Sr5Ru3 (P-3, No. 147)
functional: DFT (r2SCAN)
remark: the magnetic order is undecided
net magnetization: 0.07 Bohr magnetons per atom

Mg4Si2O7F2 (Imm2, No. 44)
functional: r2SCAN+rVV10
net magnetization: 0.00 Bohr magnetons per atom

HfAg2 (I4/mmm, No. 139)
functional: DFT (r2SCAN)
remark: the magnetic order is undecided
net magnetization: 0.12 Bohr magnetons per atom

AlTiN (I41md, No. 109)
functional: DFT (r2SCAN)
net magnetization: 0.00 Bohr magnetons per atom